Calculations on AlTa3O9 (aluminum tantalum oxide) (space group P-6c2) with DFT-r2SCAN (remark: without LO-TO splitting) yield a highest Γ-point phonon frequency of 1008 cm⁻¹.